Simulation summary

Within r2SCAN, VNiPtSi3 [I2_12_12_1] is found to have a mean Pt–neighbor distance (8 nearest neighbors) of 2.489 Å.